First-principles data

Q: What does RS-DDH give for a neutral cesium vacancy (V_Cs) in cubic IrKCs2H6 (Fm-3m) (periodic cell with 40 atoms)?
A: The theoretical E_LUMO − E_HOMO is 0.000 eV, the net spin magnetic moment per cell is 1 Bohr magnetons and the highest spin magnetic moment among all atomic sites is 0.252 Bohr magnetons.

Q: What does LDA give for the (110) surface plane of tetragonal RuTa2 (P4/mmm) (t_film = 6.7 Å) (remark: doubtful)?
A: The N(E) within ~0.2 eV of EF is 1.045 states/eV per atom.

Q: What does r2SCAN give for the (110) surface of Pd4Au3 (Immm) (11.4 Å film)?
A: The mean nearest-neighbour (NN) spacing is 2.805 Å, the separation of the film's two opposite outermost atomic planes is 9.320 Å and the minimum atomic pair distance r_min is 2.788 Å.

Task: estimate the HSE06 result for orthorhombic AlZn2AgO4 (Fmm2).
Answer: mean atomic volume 12.3 Å3/atom

Q: What does HSE06 give for the (11-20) surface of Ga2Al2NP3 (P3m1) (7.3 Å film)?
A: The EA is 3.53 eV.

Q: What does r2SCAN give for Hg2As3Br (C2/c)?
A: The mean atomic volume is 26.1 Å3/atom.

Task: estimate the r2SCAN+D4 result for a two-dimensional structure of monoclinic Bi2Sb4SeTe8 (C2/m) (1-layer slab).
Answer: ionization potential 5.14 eV

Q: What does HSEsol give for the (11-20) surface plane of rhombohedral LaCsTe2 (R-3m) (t_film = 9.4 Å)?
A: The theoretical VBM–CBM gap is 2.37 eV.

Task: estimate the r2SCAN result for a sheet of WMo2S6.
Answer: EA 4.41 eV

Q: What does mBEEF give for a neutral Sc-on-La antisite in LaScNi4 (F-43m) (24-atom cell)?
A: The N(E) within ~0.4 eV of EF is 0.694 states/eV per atom.

Task: estimate the r2SCAN+rVV10 result for the (100) surface plane of orthorhombic WZrSi (Pnma) (t_film = 10.4 Å) (remark: doubtful: it includes the strain energy of another functional's geometry).
Answer: surface energy 3.52 J/m²

Task: estimate the r2SCAN+rVV10 result for the (10-10) surface plane of hexagonal Ni3Sc2Si (P6_3/mmc) (t_film = 12.8 Å).
Answer: electron work function 3.77 eV

Task: estimate the r2SCAN result for the (100) surface plane of monoclinic AgPt2B (P2_1/m) (t_film = 11.2 Å).
Answer: mean nearest-neighbour (NN) spacing 2.290 Å, separation of the film's two opposite outermost atomic planes 10.25 Å and minimum atomic pair distance r_min 2.043 Å

Q: What does HSE06 give for a (001) thin film of CoIr3Ru (slab thickness of about 10 Å, indexed in the ordered cell, Ir atoms nearest the surface replaced with Ni)?
A: The N(E) within ~0.2 eV of EF is 0.458 states/eV per atom, the spin polarization near the Fermi level is -1.01 % and the highest spin magnetic moment among all atomic sites is 2.304 Bohr magnetons.

Task: estimate the PBEsol result for arsenic at the sulfur position (As_S) in orthorhombic Cs2SeS2 (Cmc2_1) (1 in every 12 substituted).
Answer: net spin magnetic moment per cell 1 Bohr magnetons and highest spin magnetic moment among all atomic sites 0.260 Bohr magnetons

Q: What does PBEsol give for the (010) surface plane of orthorhombic CuNi6Fe5 (Cmmm) (t_film = 10.5 Å)?
A: The N(E) within ~0.2 eV of EF is 0.922 states/eV per atom, the spin polarization near the Fermi level is -52.80 % and the highest spin magnetic moment among all atomic sites is 3.031 Bohr magnetons.

Task: estimate the r2SCAN+SOC result for a neutral silver vacancy (V_Ag) (8-fold site) in orthorhombic Al2Ag3Sr (Cmcm) (periodic cell with 24 atoms).
Answer: N(E) within ~0.4 eV of EF 0.376 states/eV per atom

Q: What does r2SCAN give for the (100) surface plane of monoclinic AlAg2 (C2/c) (t_film = 3.5 Å)?
A: The N(E) within ~0.2 eV of EF is 0.501 states/eV per atom.

Q: What does mTASK give for neutral antisite tellurium on the bismuth sublattice (Te_Bi) in a sheet of SiBiTe3 (periodic cell with 30 atoms)?
A: The net spin magnetic moment per cell is 1 Bohr magnetons and the highest spin magnetic moment among all atomic sites is 0.367 Bohr magnetons.

Q: What does r2SCAN give for cadmium at the gallium position (Cd_Ga) in tetragonal Al4GaAg3La2 (P-4m2) (1 in every 4 substituted)?
A: The unit-cell edge length a is 4.433 Å, the c is 10.82 Å, the average nearest-neighbor distance at the 4-coordinate dopant site is 2.711 Å and the atomic volume change ΔΩ/Ω0 is 0.737 %.

Task: estimate the PBEsol result for monoclinic CdK2N12 (C2/m).
Answer: unit-cell edge length a 15.15 Å, b-axis length 3.757 Å and c 8.950 Å

Q: What does BEEF-vdW give for the (100) surface of FeCoGa (I4mm) (4.3 Å film) (remark: doubtful: it includes the strain energy of another functional's geometry)?
A: The surface energy is 1.96 J/m².

Task: estimate the mBEEF result for phosphorus at the oxygen position (P_O) (2-fold site) in alpha-V2O5 (Pmmn) (x_P = 10%) (remark: doubtful: the moment doesn't fit the electron count, so bands are partly filled on this k-mesh).
Answer: net spin magnetic moment per cell 1.717 Bohr magnetons and highest spin magnetic moment among all atomic sites 0.429 Bohr magnetons

Q: What does PBEsol give for the (110) surface of Ta4W5Mo (P4/mmm) (9.0 Å film)?
A: The N(E) within ~0.2 eV of EF is 0.705 states/eV per atom.

Q: What does r2SCAN give for cubic Pb4Co11Si (Pm-3m)?
A: The N(E) within ~0.4 eV of EF is 0.573 states/eV per atom, the spin polarization near the Fermi level is -42.55 % and the highest spin magnetic moment among all atomic sites is 2.042 Bohr magnetons.

Q: What does r2SCAN give for a neutral palladium vacancy (V_Pd) (site 5 of 5) in tetragonal Pd12Ti3Y (P4/mmm) (periodic cell with 32 atoms)?
A: The average outward displacement of the defect's nearest neighbors is -0.050 Å and the largest atomic shift in the host crystal is 0.109 Å.

Q: What does SevenNet-l3i5 (machine-learned potential) give for the (001) surface plane of orthorhombic BaAsF (Cmcm) (t_film = 8.7 Å)?
A: The surface energy is 0.27 J/m².

Q: What does PBEsol give for iron at the niobium position (Fe_Nb) (site 2 of 2) in monoclinic Nb2HfSi2C5 (Cm) (1 in every 6 substituted)?
A: The N(E) within ~0.4 eV of EF is 0.343 states/eV per atom, the spin polarization near the Fermi level is -14.40 %, the net spin magnetic moment per cell is 3.351 Bohr magnetons and the highest spin magnetic moment among all atomic sites is 2.452 Bohr magnetons.

Task: estimate the r2SCAN result for the (101) surface plane of tetragonal Al2CoRu2 (I4/mmm) (t_film = 9.0 Å).
Answer: mean nearest-neighbour (NN) spacing 2.498 Å, separation of the film's two opposite outermost atomic planes 8.062 Å and minimum atomic pair distance r_min 2.426 Å

Task: estimate the MS1 result for cadmium at the indium position (Cd_In) in rhombohedral InAg2NaCl6 (R3) (x_Cd = 25%) (remark: doubtful).
Answer: net spin magnetic moment per cell 0.995 Bohr magnetons

Q: What does r2SCAN give for a neutral arsenic vacancy (V_As) (site 2 of 3) in monoclinic AlGaBAs3 (Cm) (periodic cell with 36 atoms)?
A: The net spin magnetic moment per cell is 1 Bohr magnetons and the highest spin magnetic moment among all atomic sites is 0.274 Bohr magnetons.

Q: What does HSE03 give for a two-dimensional structure of monoclinic ZrHfS2Se2 (C2/m) (5 ML)?
A: The theoretical direct band gap is 1.286 eV and the direction-averaged hole mass mh (harmonic mean) is 0.241 mₑ.